Relaxed structures from a DFT study of Sc on Si's site at the Si core of the 90° Shockley partial in SiC (F-43m)

They can include metastable forms and reference structures, such as a clean host or a free molecule. Learned potentials proposed many of the starting structures, and made any amorphous part.

The defect in the dipole's cell (C288ScSi287, charge +2, net moment 1 μB), relaxed in r2SCAN:
576
Lattice="15.0888 -15.1411 0.0158 16.9147 15.1411 -0.0209 0 0 12.3218" pbc="T T T"
C 8.443 -7.883 0.014
C 13.824 -7.883 0.006
Si 10.241 -7.247 0.006
Si 20.905 -7.249 0.007
C 15.644 -5.364 0.004
C 20.928 -5.379 0.008
Si 22.701 -4.782 0.023
Si 6.601 -4.711 0.011
Si 12.091 -4.722 0.003
Si 17.433 -4.735 0.002
C 22.754 -2.899 0.021
C 27.848 -2.915 0.002
C 6.53 -2.82 0.01
C 12.189 -2.824 0.001
Si 8.319 -2.162 0.025
Si 14.033 -2.202 -0.001
C 14.28 -0.315 -0.002
C 16.273 2.211 -0.006
C 27.271 2.157 -0.001
C 5.871 2.255 0.001
Si 12.826 2.903 -0.005
Si 7.57 2.953 0.002
C 18.152 4.733 -0.003
C 23.549 4.68 0.025
C 7.577 4.796 0.001
C 12.864 4.764 0.002
Si 25.352 5.326 0
Si 9.342 5.398 0.001
Si 14.631 5.38 -0.001
Si 19.95 5.352 0.001
C 9.34 7.246 0.005
C 14.636 7.255 0.003
C 19.966 7.251 -0.002
Si 11.106 7.858 0.02
Si 16.402 7.888 -0.004
Si 21.756 7.88 0.003
C 11.083 9.718 0.046
C 16.365 9.775 -0.009
C 21.732 9.784 -0.008
Si 12.829 10.358 0.002
Si 18.129 10.407 -0.014
C 7.812 -0.288 0.098
Si 23.545 2.754 0.061
Si 24.524 -2.321 0.167
C 25.059 -0.499 0.601
C 26.593 -0.492 1.309
C 13.057 -12.935 1.539
Si 14.817 -12.294 1.539
C 14.74 -10.406 1.545
C 20.027 -10.358 1.538
Si 11.132 -9.807 1.549
Si 16.507 -9.771 1.543
C 11.13 -7.888 1.549
C 16.492 -7.885 1.544
C 21.775 -7.874 1.55
Si 12.93 -7.257 1.548
Si 18.262 -7.25 1.545
C 12.964 -5.352 1.548
C 18.293 -5.369 1.543
C 7.549 -5.314 1.546
Si 20.067 -4.751 1.546
Si 9.363 -4.687 1.529
Si 14.773 -4.733 1.544
C 20.149 -2.869 1.538
C 3.82 -2.82 1.545
C 9.399 -2.756 1.501
C 14.874 -2.838 1.544
Si 26.967 -2.327 1.549
Si 11.291 -2.163 1.509
Si 16.695 -2.208 1.536
C 22.171 -0.382 1.485
C 11.562 -0.269 1.475
C 16.926 -0.32 1.522
Si 13.427 0.345 1.512
Si 18.758 0.31 1.495
Si 30.177 0.313 1.499
Si 3.431 0.35 1.525
C 3.255 2.232 1.526
C 13.627 2.222 1.535
C 18.955 2.198 1.524
Si 26.27 2.725 1.546
Si 20.794 2.802 1.529
Si 4.968 2.925 1.51
Si 10.201 2.919 1.543
Si 15.42 2.851 1.534
C 15.49 4.735 1.539
C 20.844 4.707 1.539
C 26.245 4.664 1.535
C 10.212 4.772 1.544
Si 6.689 5.419 1.529
Si 11.986 5.378 1.544
Si 17.274 5.367 1.536
C 22.666 7.246 1.546
C 17.289 7.258 1.537
Si 13.748 7.873 1.544
Si 19.071 7.887 1.535
C 13.715 9.749 1.545
C 19.041 9.784 1.53
Si 15.465 10.395 1.531
Si 20.819 10.42 1.528
C 15.374 12.282 1.517
Si 17.113 12.93 1.512
C 16.9 14.822 1.5
Si 23.546 -7.285 1.555
Si 7.543 -7.247 1.557
C 23.543 -5.442 1.56
Si 25.293 -4.834 1.624
Si 21.925 -2.271 1.551
Si 5.595 -2.161 1.552
C 5.255 -0.272 1.557
C 8.426 2.327 1.554
Si 22.653 5.322 1.564
C 11.986 7.239 1.556
C 25.265 -2.992 1.712
Si 8.2 0.524 1.723
C 24.385 2.106 1.652
Si 23.92 0.232 1.864
C 29.282 -0.336 3
Si 21.339 0.268 3.014
Si 27.402 0.265 2.955
Si 14.467 12.917 3.048
C 15.715 -12.925 3.082
Si 17.46 -12.278 3.085
C 12.052 -10.422 3.086
C 17.395 -10.399 3.086
Si 13.835 -9.783 3.085
Si 19.145 -9.752 3.088
C 8.443 -7.892 3.094
C 13.824 -7.887 3.085
C 19.132 -7.885 3.087
Si 15.609 -7.258 3.085
Si 20.893 -7.265 3.09
Si 10.237 -7.243 3.089
C 15.645 -5.367 3.083
C 20.904 -5.412 3.088
C 10.256 -5.312 3.085
Si 22.67 -4.841 3.092
Si 6.651 -4.663 3.087
Si 12.076 -4.705 3.083
Si 17.433 -4.737 3.082
C 22.677 -3.018 3.087
C 27.85 -2.902 3.097
C 12.144 -2.792 3.08
C 17.533 -2.849 3.076
C 6.649 -2.68 3.079
Si 2.869 -2.2 3.077
Si 8.585 -2.161 3.082
Si 14.008 -2.196 3.077
Si 19.325 -2.225 3.074
C 2.628 -0.308 3.068
C 9.099 -0.313 3.083
C 14.224 -0.306 3.072
C 19.541 -0.337 3.051
Si 0.815 0.328 3.059
Si 16.076 0.326 3.063
Si 10.854 0.364 3.078
Si 5.973 0.542 3.058
C 11.01 2.236 3.078
C 16.271 2.211 3.071
C 21.656 2.155 3.092
C 27.246 2.163 3.059
C 5.816 2.374 3.072
Si 18.082 2.839 3.067
Si 29.035 2.819 3.054
Si 12.791 2.862 3.079
Si 7.557 3.002 3.075
C 12.842 4.735 3.084
C 18.155 4.733 3.074
C 23.545 4.677 3.125
C 7.575 4.828 3.078
Si 25.352 5.32 3.083
Si 9.345 5.408 3.081
Si 14.619 5.366 3.08
Si 19.955 5.354 3.078
C 14.628 7.245 3.083
C 9.34 7.254 3.085
C 19.976 7.262 3.075
Si 11.109 7.851 3.102
Si 16.397 7.883 3.077
Si 21.77 7.896 3.081
C 11.093 9.701 3.127
C 16.362 9.771 3.072
C 21.762 9.825 3.07
Si 12.829 10.36 3.091
Si 18.126 10.405 3.067
C 18.029 12.297 3.056
Si 23.533 2.754 3.181
Si 24.358 -2.346 3.264
C 23.844 -0.513 3.727
C 22.305 -0.502 4.399
C 26.737 -0.38 4.541
Si 8.238 0.522 4.462
C 13.041 -12.938 4.616
Si 14.81 -12.298 4.623
C 14.736 -10.409 4.626
C 20.029 -10.356 4.639
Si 11.15 -9.784 4.629
Si 16.504 -9.774 4.629
C 11.14 -7.874 4.628
C 16.49 -7.888 4.627
C 21.777 -7.869 4.634
Si 12.935 -7.25 4.624
Si 18.259 -7.254 4.628
Si 23.548 -7.276 4.642
Si 7.543 -7.247 4.634
C 18.288 -5.376 4.624
C 23.546 -5.426 4.645
C 7.55 -5.314 4.63
C 12.967 -5.348 4.619
Si 20.061 -4.765 4.625
Si 9.364 -4.688 4.641
Si 14.774 -4.731 4.62
C 20.136 -2.893 4.618
C 3.823 -2.818 4.613
C 14.874 -2.838 4.612
Si 21.908 -2.328 4.608
Si 26.962 -2.271 4.627
Si 5.599 -2.16 4.603
Si 16.693 -2.207 4.612
C 5.275 -0.268 4.576
C 16.912 -0.319 4.602
Si 13.43 0.345 4.638
Si 18.732 0.315 4.592
Si 30.15 0.311 4.559
Si 3.44 0.352 4.606
C 3.258 2.234 4.611
C 13.629 2.223 4.621
C 18.941 2.203 4.61
C 8.425 2.325 4.602
Si 20.774 2.817 4.615
Si 26.341 2.805 4.632
Si 4.97 2.925 4.632
Si 10.204 2.919 4.614
Si 15.423 2.85 4.614
C 15.49 4.735 4.619
C 20.837 4.717 4.622
C 26.28 4.709 4.619
C 10.211 4.771 4.618
Si 22.647 5.334 4.645
Si 6.69 5.423 4.623
Si 11.986 5.377 4.628
Si 17.276 5.366 4.616
C 11.986 7.237 4.638
C 17.29 7.257 4.616
C 22.664 7.253 4.626
Si 13.749 7.87 4.625
Si 19.072 7.885 4.615
C 13.717 9.742 4.624
C 19.042 9.784 4.607
Si 15.464 10.396 4.611
Si 20.82 10.42 4.609
C 15.371 12.286 4.595
Si 17.111 12.931 4.592
C 16.886 14.823 4.568
Si 25.303 -4.822 4.682
C 25.28 -2.972 4.736
C 9.4 -2.756 4.663
Si 11.293 -2.163 4.651
C 11.565 -0.269 4.68
C 24.559 2.141 4.736
Si 24.99 0.259 4.949
Si 21.513 0.259 6.04
Si 8.32 -2.165 6.138
Si 19.337 -2.221 6.148
C 2.63 -0.307 6.145
C 7.814 -0.29 6.065
C 19.63 -0.338 6.091
C 29.366 -0.339 6.118
Si 0.816 0.325 6.137
Si 16.092 0.324 6.143
Si 27.569 0.264 6.075
C 21.689 2.157 6.132
C 5.872 2.256 6.145
Si 18.129 10.407 6.148
C 18.035 12.299 6.134
Si 14.473 12.908 6.137
C 15.716 -12.927 6.161
Si 17.466 -12.285 6.175
C 12.056 -10.415 6.17
C 17.398 -10.399 6.169
Si 13.838 -9.779 6.169
Si 19.149 -9.742 6.178
C 8.443 -7.883 6.177
C 13.824 -7.883 6.166
C 19.138 -7.87 6.17
Si 15.609 -7.256 6.166
Si 10.241 -7.247 6.172
Si 20.905 -7.249 6.175
C 15.644 -5.364 6.162
C 20.928 -5.379 6.171
C 10.27 -5.328 6.169
Si 22.701 -4.782 6.183
Si 6.601 -4.711 6.164
Si 12.091 -4.722 6.164
Si 17.433 -4.735 6.162
C 22.754 -2.899 6.182
C 27.848 -2.915 6.163
C 6.532 -2.82 6.15
C 12.189 -2.824 6.159
C 17.536 -2.845 6.153
Si 2.877 -2.196 6.159
Si 14.034 -2.202 6.157
C 14.281 -0.315 6.152
Si 6.015 0.367 6.15
C 16.273 2.211 6.154
C 27.271 2.158 6.161
C 11.061 2.346 6.167
Si 18.08 2.843 6.151
Si 23.545 2.754 6.221
Si 29.046 2.829 6.15
Si 12.826 2.904 6.163
Si 7.569 2.954 6.154
C 18.152 4.733 6.157
C 23.549 4.681 6.185
C 7.578 4.797 6.152
C 12.864 4.765 6.167
Si 25.352 5.326 6.163
Si 9.342 5.399 6.16
Si 14.632 5.381 6.162
Si 19.951 5.352 6.161
C 9.341 7.246 6.162
C 14.636 7.256 6.164
C 19.967 7.251 6.158
Si 11.106 7.858 6.181
Si 16.402 7.888 6.157
Si 21.756 7.88 6.162
C 11.083 9.718 6.206
C 16.365 9.775 6.151
C 21.732 9.785 6.152
Si 12.83 10.358 6.163
Si 24.524 -2.321 6.327
Si 10.924 0.507 6.29
C 25.059 -0.498 6.762
Si 8.814 0.544 7.414
C 26.593 -0.492 7.471
C 22.169 -0.381 7.644
C 5.232 -0.331 7.602
Si 18.769 0.312 7.649
C 13.058 -12.935 7.701
Si 14.82 -12.296 7.706
C 14.741 -10.407 7.707
C 20.035 -10.378 7.701
Si 11.132 -9.806 7.712
Si 16.508 -9.773 7.71
C 11.131 -7.886 7.712
C 16.492 -7.885 7.707
C 21.779 -7.885 7.712
Si 12.932 -7.259 7.708
Si 18.262 -7.251 7.71
Si 23.546 -7.285 7.716
Si 7.545 -7.236 7.719
C 12.968 -5.357 7.705
C 18.292 -5.368 7.705
C 23.543 -5.441 7.72
C 7.551 -5.293 7.708
Si 20.067 -4.751 7.709
Si 9.366 -4.663 7.689
Si 14.775 -4.735 7.703
C 20.148 -2.867 7.698
C 3.808 -2.841 7.706
C 14.883 -2.841 7.697
C 9.406 -2.706 7.657
Si 21.924 -2.271 7.711
Si 26.967 -2.327 7.711
Si 5.567 -2.16 7.672
Si 11.338 -2.166 7.689
Si 16.702 -2.205 7.692
C 11.731 -0.303 7.737
C 16.948 -0.319 7.669
Si 3.483 0.332 7.697
Si 13.507 0.332 7.711
Si 30.182 0.313 7.661
C 3.274 2.221 7.69
C 13.641 2.22 7.702
C 18.962 2.2 7.683
C 8.45 2.338 7.671
Si 26.27 2.726 7.708
Si 20.798 2.804 7.689
Si 5.007 2.88 7.712
Si 15.429 2.852 7.698
Si 10.203 2.969 7.703
C 15.494 4.736 7.7
C 20.847 4.709 7.699
C 26.245 4.666 7.697
C 10.222 4.806 7.708
Si 22.655 5.325 7.724
Si 6.695 5.401 7.699
Si 11.994 5.391 7.707
Si 17.276 5.367 7.698
C 11.991 7.248 7.718
C 17.289 7.257 7.698
C 22.669 7.252 7.706
Si 13.751 7.878 7.706
Si 19.07 7.885 7.697
C 13.716 9.752 7.706
C 19.037 9.778 7.691
Si 15.466 10.397 7.692
Si 20.814 10.414 7.69
C 15.376 12.283 7.677
Si 17.115 12.929 7.674
C 16.907 14.821 7.662
Si 25.293 -4.833 7.784
C 24.384 2.107 7.813
C 25.264 -2.992 7.872
Si 23.92 0.232 8.025
Si 27.404 0.265 9.116
C 15.724 -12.929 9.243
Si 17.475 -12.292 9.246
C 12.052 -10.422 9.247
C 17.4 -10.407 9.247
Si 13.836 -9.784 9.246
Si 19.154 -9.766 9.249
C 13.824 -7.888 9.246
C 19.134 -7.891 9.248
Si 15.609 -7.258 9.246
Si 10.236 -7.234 9.25
C 15.645 -5.366 9.244
C 20.904 -5.416 9.249
C 10.257 -5.294 9.246
Si 12.088 -4.716 9.244
Si 17.432 -4.735 9.243
Si 6.648 -4.638 9.248
C 22.676 -3.018 9.248
C 12.177 -2.82 9.241
C 17.533 -2.846 9.237
C 6.638 -2.638 9.241
Si 2.868 -2.206 9.238
Si 14.041 -2.197 9.238
Si 19.326 -2.222 9.236
Si 8.583 -2.109 9.242
C 2.641 -0.317 9.229
C 14.338 -0.313 9.233
C 19.544 -0.334 9.212
C 29.285 -0.336 9.161
C 8.944 -0.225 9.24
Sc 6.468 0.249 9.231
Si 0.836 0.321 9.22
Si 16.131 0.324 9.225
Si 21.341 0.269 9.175
Si 10.884 0.364 9.239
C 11.005 2.249 9.239
C 16.289 2.212 9.232
C 27.246 2.163 9.22
C 5.878 2.334 9.233
Si 18.092 2.843 9.228
Si 29.035 2.818 9.215
Si 7.583 2.947 9.238
Si 12.798 2.863 9.24
C 12.846 4.739 9.245
C 18.16 4.736 9.235
C 7.598 4.801 9.238
Si 25.353 5.325 9.244
Si 9.345 5.422 9.242
Si 14.623 5.367 9.241
Si 19.959 5.357 9.239
C 14.63 7.246 9.243
C 9.341 7.266 9.246
C 19.979 7.263 9.236
Si 16.398 7.882 9.238
Si 21.773 7.9 9.242
C 16.361 9.769 9.233
C 21.765 9.828 9.231
Si 18.124 10.402 9.228
C 18.028 12.292 9.217
Si 14.469 12.918 9.209
C 8.443 -7.883 9.256
Si 20.895 -7.273 9.251
Si 22.67 -4.843 9.253
C 27.851 -2.9 9.258
C 21.658 2.157 9.253
Si 23.534 2.756 9.342
C 23.547 4.681 9.286
Si 11.111 7.858 9.263
C 11.093 9.706 9.288
Si 12.83 10.363 9.252
Si 24.357 -2.346 9.425
C 23.844 -0.513 9.888
C 22.304 -0.501 10.562
C 26.737 -0.38 10.701
C 11.731 -0.303 10.74
Si 30.155 0.31 10.72
C 16.89 14.822 10.726
C 13.042 -12.939 10.776
Si 14.812 -12.3 10.778
C 14.736 -10.41 10.786
C 20.036 -10.377 10.798
Si 11.15 -9.784 10.788
Si 16.505 -9.775 10.784
C 11.14 -7.872 10.786
C 16.489 -7.888 10.786
C 21.78 -7.88 10.794
Si 12.937 -7.252 10.786
Si 18.259 -7.255 10.785
Si 23.547 -7.277 10.804
Si 7.544 -7.236 10.795
C 12.971 -5.353 10.784
C 18.287 -5.376 10.784
C 23.545 -5.426 10.807
C 7.551 -5.293 10.79
Si 20.061 -4.765 10.785
Si 25.302 -4.822 10.843
Si 9.366 -4.662 10.803
Si 14.777 -4.733 10.783
C 20.135 -2.892 10.78
C 3.808 -2.842 10.775
C 14.883 -2.84 10.781
C 9.406 -2.705 10.828
Si 21.907 -2.327 10.77
Si 26.962 -2.27 10.787
Si 5.568 -2.16 10.805
Si 11.337 -2.166 10.793
Si 16.7 -2.204 10.779
C 16.934 -0.317 10.777
Si 3.486 0.332 10.759
Si 13.509 0.332 10.761
Si 18.743 0.316 10.761
C 3.276 2.221 10.77
C 13.642 2.22 10.776
C 18.947 2.205 10.774
C 8.449 2.337 10.805
Si 20.777 2.819 10.778
Si 26.341 2.805 10.793
Si 5.008 2.881 10.755
Si 15.431 2.852 10.772
Si 10.202 2.967 10.776
C 15.494 4.736 10.779
C 20.84 4.719 10.784
C 26.28 4.71 10.779
C 10.221 4.804 10.776
Si 22.649 5.337 10.806
Si 6.696 5.403 10.776
Si 11.993 5.39 10.787
Si 17.278 5.366 10.776
C 11.991 7.246 10.799
C 17.29 7.255 10.777
C 22.666 7.258 10.788
Si 13.752 7.874 10.785
Si 19.071 7.883 10.776
C 13.719 9.745 10.785
C 19.038 9.777 10.769
Si 15.464 10.398 10.771
Si 20.814 10.413 10.769
C 15.372 12.287 10.756
Si 17.111 12.93 10.752
C 25.279 -2.972 10.897
C 5.234 -0.331 10.859
C 24.559 2.141 10.897
Si 24.99 0.259 11.109
Si 8.81 0.543 11.068
Si 21.513 0.259 12.206
Si 27.569 0.264 12.235
Si 10.923 0.506 12.19
C 15.715 -12.927 12.319
Si 17.465 -12.284 12.313
C 12.056 -10.415 12.329
C 17.398 -10.399 12.325
Si 13.838 -9.779 12.328
Si 19.148 -9.742 12.32
C 19.138 -7.87 12.327
Si 15.609 -7.256 12.326
C 10.27 -5.327 12.324
C 17.536 -2.845 12.32
Si 2.875 -2.197 12.315
Si 19.337 -2.221 12.312
C 2.625 -0.308 12.304
C 19.63 -0.338 12.261
C 29.366 -0.339 12.277
Si 0.813 0.324 12.296
Si 16.091 0.324 12.313
Si 6.013 0.365 12.313
C 21.689 2.157 12.295
C 11.06 2.344 12.311
Si 18.08 2.843 12.312
Si 29.046 2.829 12.308
C 18.033 12.298 12.297
Si 14.473 12.908 12.296
